At the r2SCAN level, an O atom (neighbours Zn at 1.93 Å (which has 3 O), Zn at 2.02 Å (4 O), In at 2.10 Å (5 O), In at 2.25 Å (6 O); 2.25 Å from the defect) at an O vacancy (charge +2; the missing O was bonded to 1 In and 3 Zn; nearest metals Zn at 1.9 Å, Zn at 2.1 Å, In at 2.6 Å, Zn at 2.9 Å and Ga at 3.3 Å) in amorphous phase of InGaZnO4 (270 K/ps quench) (remark: not checked against measurements; a learned potential made the glass; includes a lasting rearrangement of the glass; without the cell's charged background, about 0.2 eV higher per unit of positive charge; with the core hole its sign may differ) shows an initial-state O 1s binding-energy shift (relative to its element's mean in the defect-free film) of 0.56 eV and an initial-state O 1s binding-energy shift (relative to the same atom without the defect) of 0.67 eV.